## an O dangling bond (backed by two Hf) near the interface of amorphous HfO2 on monolayer MoS2, 1.2 Å into the amorphous HfO2 from interface 1
HISS results
remark: one site in one model; the glass itself may hold the carrier; the same calculation in HSE06 missed its lab check
transition level above valence band of monolayer MoS2 (+1/-1): 0.39 eV